Calculated properties

| Crystal | System | Theory | Remark | Isotropic hf interaction constant a of ⁶⁹Ga [MHz] | Axial hyperfine coupling constant b of ⁶⁹Ga (with A∥ = a + 2b) [MHz] |
|---|---|---|---|---|---|
| hexagonal gallium(III) nitride | Ca–In defect pair (CaGa–InGa), charge +1, spin 1, about Cs symmetry, nucleus: Ga with 4 N at 1.92 to 1.96 Å, 1.96 Å from the atom with the most spin, mean of 2 alike | PBEsol on HSE06 geometries | the isotropic part lacks core polarization | -28.8 | 1.08 |